DFT results

crystal  space group  system  functional  formation energy [eV per atom]
rhombohedral TlBiTe2  R-3m  -  r²SCAN  -0.3
tetragonal LiBa2InO4  I-4  -  r2SCANh  -2.3
tetragonal Ti6MnGe  P-4m2  -  r²SCAN  -0.2
trigonal BiGeTe3  P-31c  -  r2SCAN+rVV10  -0.2
orthorhombic AlSi3  Pmma  -  r²SCAN  0.1
Cu3Ga2Sb3  P4/mmm  -  r2SCAN+rVV10  0.1
orthorhombic Sc2NbO5  Pnnm  nonmagnetic calculation  r²SCAN  -3.4
WMn2B4  Imm2  -  r²SCAN  -0.3